Simulation summary

r²SCAN on HSE06 geometries run on alpha-aluminum(III) oxide, chlorine–carbon complex (Cl_O–C_O), charge 0, spin 1/2, about C1 symmetry, nucleus: Al with 5 O at 1.78 to 2.03 Å and 1 Cl at 2.28 Å, 4.86 Å from the atom with the most spin (remark: the sign means little, as η is near 1) finished: quadrupole coupling eQVzz/h of ²⁷Al = 4.83 MHz
HSE run on wurtzite AlN (P63mc), Os on Al's site, charge +2, spin 1/2, about Cs symmetry, nucleus: Al with 4 N at 1.85 to 1.98 Å, 2.99 Å from the atom with the most spin, mean of 2 alike finished: quadrupole coupling eQVzz/h of ²⁷Al = 11.7 MHz, field-gradient asymmetry η = 0.45, net spin on the atom (in its Voronoi cell) = 0.010 electrons, net s spin on the atom (in its PAW sphere) = 0.002 electrons, net p spin on the atom (in its PAW sphere) = 0.004 electrons, net d spin on the atom (in its PAW sphere) = 0.002 electrons